We ran PBE0@PBE on a sheet of Hf3SeS4Te and found that its calculated band-gap energy is 2.28 eV.
When tetragonal HfZr<sub>2</sub>N<sub>3</sub> (space group I4/mmm) is calculated with MACE-MPA-0 (machine-learned potential), the V/N is 12.1 Å³/atom.
We ran PET-OMat-S (machine-learned potential) on monoclinic AlGa<sub>5</sub>As<sub>6</sub> (space group Cm) and found that its V/N is 23.8 Å³/atom.
We ran LDA on the (110) surface of galena (PbS) (space group Fm-3m) (6.3 Å film) (remark: doubtful: it includes the strain energy of another functional's geometry) and found that its surface energy is 0.75 J/m^2.
When the As<sub>Se</sub> defect in tetragonal Y<sub>2</sub>CdSe<sub>4</sub> (space group I4<sub>1</sub>/amd) (substitution level 1/16) is calculated with LDA (remark: doubtful), the net magnetic moment of the simulation cell (spin only) is 0.069 Bohr magnetons and the maximum spin magnetic moment on a single atom is 0.012 Bohr magnetons.
When Rb2SnBrCl5 (space group I4mm) is calculated with GGA-PBEsol, the volumetric mass density is 3.426 g/cc, the average nearest-neighbor distance is 2.721 angstrom, the lattice parameter a is 7.214 angstrom, the lattice parameter c is 10.19 angstrom, the ⟨d<sub>NN</sub>⟩ for Br is 2.599 angstrom and the ⟨d<sub>NN</sub>⟩ for Cl is 2.448 angstrom.
When trigonal ordered Al<sub>0.5</sub>In<sub>0.5</sub>CuO<sub>2</sub>(11-20) (space group P-3m1) (7.8 Å slab) is calculated with HSEsol, the calculated smallest direct gap is 1.491 eV.
We ran GGA-PBE on the P<sub>O</sub> defect (next to 2 Al and 2 Sc) in rhombohedral scandium orthoaluminate (space group R32) (substitution level 1/24) and found that its ΔE<sub>sub</sub> is 9.00 eV.
We ran GGA-PBE on a neutral Hf vacancy (site 1 of 2) in Hf2ZrTiSi4 (space group Pm) (32-atom cell, from the pure elements) (remark: doubtful: it includes the strain energy of another functional's geometry) and found that its formation energy E<sub>f</sub> is 3.58 eV.
When orthorhombic TiNiGe<sub>2</sub>(100) (space group Pmn2<sub>1</sub>) (7.7 Å slab) is calculated with r²SCAN, the D(E) averaged from about 0.2 eV below to about 0.2 eV above E<sub>F</sub> is 0.562 states/eV per atom.
When a freestanding sheet of monoclinic As<sub>4</sub>P<sub>3</sub>I<sub>3</sub> (space group Cm) (2-layer) is calculated with PBE+D3(BJ) (remark: doubtful), the EA is 5.22 eV.
We ran GGA-PBE on monoclinic ordered Si<sub>0.5</sub>Ge<sub>0.5</sub>(010) (space group Cm) (4.0-Å-thick slab passivated with hydrogen) and found that its ionization potential is 5.04 eV.
We ran GGA-PBE on a (11-20) surface slab of YGa<sub>2</sub> (roughly 8 Å in thickness, outermost Ga sites occupied by Si) and found that its electron work function is 4.11 eV.
We ran HSE06 on tetragonal YScInN<sub>3</sub>(110) (space group I4mm) (9.4 Å slab) and found that its ionization potential is 4.24 eV.
We ran GGA-PBEsol on orthorhombic VNbSe<sub>4</sub>(100) (space group Cmmm) (4.3 Å slab) and found that its average nearest-neighbor distance is 2.455 angstrom, its z<sub>max</sub> − z<sub>min</sub> of the slab's atomic positions is 3.472 angstrom and its minimum interatomic distance is 2.413 angstrom.
When the (0001) surface of hcp Cu (space group P63/mmc) (4.1 Å film) is calculated with PBE+D3, the electron work function is 4.42 eV. In the lab, Cu (phase not stated) shows a work function of 4.65 eV (polycrystal or average over low-index faces).
When hexagonal BaAu<sub>2</sub>(11-20) (space group P6/mmm) (12.0 Å slab) is calculated with r²SCAN (remark: doubtful: it includes the strain energy of another functional's geometry), the surface energy is 0.70 J/m^2.
We ran WC on the Zr<sub>Ti</sub> defect in trigonal Ti<sub>2</sub>HfCN<sub>2</sub> (space group P-3m1) (substitution level 1/8) and found that its D(E) averaged from about 0.4 eV below to about 0.4 eV above E<sub>F</sub> is 0.321 states/eV per atom.
We ran revPBE on Ni (space group Fm-3m) and found that its magnetic moment is 0.65 μB/atom. As measured, Ni (Fm-3m) has a saturation moment per atom of 0.61 μB (fcc).
We ran r²SCAN on Hg3SSeBr2 (space group C2) (remark: doubtful: it includes the strain energy of another functional's geometry) and found that its heat of formation is -0.52 eV/atom.
When the (001) surface of SrPtIn2 (space group Cmcm) (12.0 Å film) is calculated with GGA-PBEsol (remark: doubtful: it includes the strain energy of another functional's geometry), the surface energy is 1.09 J/m^2.
When monoclinic In<sub>2</sub>GaAs<sub>3</sub>(010) (space group Cc) (6.3 Å slab) is calculated with r²SCAN, the ionization potential is 5.18 eV.
We ran r²SCAN+D3(BJ) on the S<sub>P</sub> defect (next to 1 Al and 3 In) in trigonal In<sub>2</sub>AlP<sub>2</sub>As (space group P3m1) (substitution level 1/8) and found that its calculated widest band gap in the vicinity of the Fermi level is 1.226 eV and its calculated occupied-unoccupied gap is 0.000 eV.
When a freestanding sheet of rhombohedral BiSbSe<sub>2</sub>Te (space group R3m) (2-layer) is calculated with r²SCAN+rVV10, the cleaving energy is 0.31 J/m^2.